First-principles data

crystal; space group; system; functional; computed smallest direct gap [eV]
CsHF; C2/m; +0.75% uniaxial strain along [100]; hybrid DFT (HSE06); 7.363